{"compound": "short-circuited Ag(111)/Hf₀.₅Zr₀.₅O₂(001)/Ag(111) capacitor with a polar Pca2_1 film", "system": "8 cation planes thick, ordered alloy, fcc Ag strained to fit the film, abrupt single-domain model, polarization counted from cubic fluorite", "method": "r2SCAN+rVV10", "remark": "the same calculation in HSE06 missed its lab check", "electron injection barrier at the electrode from which the polarization points away [eV]": 1.85, "electron barrier height for polarization directed toward the interface [eV]": 2.08, "hole Schottky barrier height with polarization pointing away from the interface [eV]": 2.76, "hole barrier height for polarization directed toward the interface [eV]": 2.53}
{"compound": "short-circuited SrRuO₃/PbTiO₃/SrRuO₃ (001) capacitor with a tetragonal P4mm film and RuO₂-terminated electrodes", "system": "17 cation planes thick, ending in PbO, cubic perovskite SrRuO3 strained to fit the film, abrupt single-domain model, with Sr in place of all the outermost cations at its top interface, polarized away from the top interface", "method": "LDA on r2SCAN+rVV10 geometries", "remark": "the same calculation in HSE06 missed its lab check; sensitive to spin; a band edge is near the Fermi level in r2SCAN+rVV10, so carriers may spill into the film", "electron injection barrier at the electrode from which the polarization points away [eV]": 1.25, "electron barrier height for polarization directed toward the interface [eV]": -0.06, "hole Schottky barrier height with polarization pointing away from the interface [eV]": 0.29, "hole barrier height for polarization directed toward the interface [eV]": 1.60}
{"compound": "short-circuited W(110)/Hf₀.₅Zr₀.₅O₂(001)/W(110) capacitor with a polar Pca2_1 film", "system": "8 cation planes thick, ordered alloy, bcc W strained to fit the film, abrupt single-domain model, polarization counted from cubic fluorite, with 1/2 N added for each outermost cation at its top interface, polarized away from the top interface", "method": "r2SCAN+rVV10", "remark": "the same calculation in HSE06 missed its lab check", "electron injection barrier at the electrode from which the polarization points away [eV]": 1.81, "electron barrier height for polarization directed toward the interface [eV]": 1.92, "hole Schottky barrier height with polarization pointing away from the interface [eV]": 2.81, "hole barrier height for polarization directed toward the interface [eV]": 2.70}
{"compound": "shorted capacitor of wurtzite Al0.67Sc0.33N (0001) on Ti-ended TiN(111) and under Ru(0001)", "system": "8 cation planes thick, ordered alloy with zigzag chains of the rarer cation, rock-salt TiN and hcp Ru strained to fit the film, abrupt single-domain model, polarized away from the top interface", "method": "HSE06 band edges on the r2SCAN+rVV10 line-up", "remark": "this method missed its lab check; the bottom electrode is strained by up to 5.6%", "electron injection barrier at the electrode from which the polarization points away [eV]": 1.97, "electron barrier height for polarization directed toward the interface [eV]": 2.07, "hole Schottky barrier height with polarization pointing away from the interface [eV]": 2.27, "hole barrier height for polarization directed toward the interface [eV]": 2.17}
{"compound": "short-circuited Ru(0001)/Hf₀.₅Zr₀.₅O₂(111)/Ru(0001) capacitor with a polar Pca2_1 film", "system": "6 cation planes thick, ordered alloy, at -2% biaxial strain, hcp Ru strained to fit the film, abrupt single-domain model, polarization counted from cubic fluorite", "method": "r2SCAN+rVV10", "remark": "the same calculation in HSE06 missed its lab check", "electron injection barrier at the electrode from which the polarization points away [eV]": 1.80, "electron barrier height for polarization directed toward the interface [eV]": 2.04, "hole Schottky barrier height with polarization pointing away from the interface [eV]": 2.83, "hole barrier height for polarization directed toward the interface [eV]": 2.60}
{"compound": "a shorted capacitor of wurtzite Al0.67Sc0.33N (0001) between Pt(111) electrodes", "system": "8 cation planes thick, ordered alloy with zigzag chains of the rarer cation, fcc Pt strained to fit the film, abrupt single-domain model", "method": "spin-polarized r2SCAN+rVV10 on geometries relaxed without spin", "remark": "the same calculation in HSE06 missed its lab check", "electron injection barrier at the electrode from which the polarization points away [eV]": 1.87, "electron barrier height for polarization directed toward the interface [eV]": 2.22, "hole Schottky barrier height with polarization pointing away from the interface [eV]": 1.48, "hole barrier height for polarization directed toward the interface [eV]": 1.12}
{"compound": "(001)-oriented polar orthorhombic ZrO₂ (space group Pca2_1) between short-circuited tantalum-terminated TaN(111) electrodes", "system": "8 cation planes thick, rock-salt TaN strained to fit the film, abrupt single-domain model, polarization counted from cubic fluorite", "method": "PBEsol with a finer k-mesh on r2SCAN+rVV10 geometries", "remark": "the same calculation in HSE06 missed its lab check; an electrode reconstructed", "electron injection barrier at the electrode from which the polarization points away [eV]": 0.73, "electron barrier height for polarization directed toward the interface [eV]": 1.25, "hole Schottky barrier height with polarization pointing away from the interface [eV]": 3.13, "hole barrier height for polarization directed toward the interface [eV]": 2.61}
{"compound": "a shorted capacitor of wurtzite Al0.75Sc0.25N (0001) between Si-ended NiSi2(111) electrodes", "system": "8 cation planes thick, ordered alloy with zigzag chains of the rarer cation, fluorite-type NiSi2 strained to fit the film, abrupt single-domain model", "method": "LDA on r2SCAN+rVV10 geometries", "remark": "the same calculation in HSE06 missed its lab check", "electron injection barrier at the electrode from which the polarization points away [eV]": 1.76, "electron barrier height for polarization directed toward the interface [eV]": 1.64, "hole Schottky barrier height with polarization pointing away from the interface [eV]": 1.70, "hole barrier height for polarization directed toward the interface [eV]": 1.82}